Simulation summary

compound  case  theory  remark  intensity-weighted harmonic frequency ΣI_iω_i/ΣI_i [cm^-1]  harmonic freq. (deuterated, H → D) [cm^-1]
SiO₂(101) (α-cristobalite, 4.9 single silanols/nm²)  band of the O-H stretch of weakly hydrogen-bonded OH bonded to Si (the higher in wavenumber of 2 such; 4 modes per cell) at the reacting site after the step O-MoOCl3* + H2O → O-MoOCl2(OH)* + HCl (earlier: MoOCl4 binds at O-H and loses Cl as HCl), 1.6 nm² cell  r2SCAN+rVV10  such values missed their lab check in r2SCAN+rVV10; the product may have lower forms  3725  2713